Simulation summary

formula	space group	theory	remark	top zone-centre optical mode [cm⁻¹]
tetragonal Mo2CrPtN	P4/mmm	MACE-MPA-0 (machine-learned potential)	without LO-TO splitting	498